Task: estimate the PBEsol on r²SCAN geometries result for Cu on Ti's site in amorphous TiN (mean over sites) (remark: not checked against measurements; a learned potential made the glass; only 2 sites gave a value; sites were chosen for an easy hop of the host's atom).
Answer: E<sub>b</sub>(solute–V_Ti), neighbouring pair, positive for attraction -0.04 eV

Q: What does RPBE on r²SCAN geometries give for Na substituted at the Ti position in non-crystalline Ti<sub>42</sub>C<sub>17</sub>N<sub>41</sub> (sample mean, one value per site) (remark: not checked against measurements; a learned potential made the glass; only 1 site gave a value; sites were chosen for an easy hop of the host's atom)?
A: The E<sub>b</sub>(solute–V_Ti), neighbouring pair, positive for attraction is -0.10 eV.